DFT results

[GGA-PBEsol] CuAu-ordered GaP0.5As0.5: theoretical lowest direct bandgap = 1.045 eV; vs lab value: GaP0.5As0.5 (alloy, F-43m): smallest direct gap = 2.04 eV (polycrystal, 1e+17 carriers per cm³, 300 K, electroreflectance)